Within r2SCAN+rVV10, KMo4C14S8 [P3] is found to have an energy barrier for interlayer sliding of 0.05 meV/Å^2 and a sliding energy barrier (higher value if there are two interlayer gaps) of 0.05 meV/Å^2.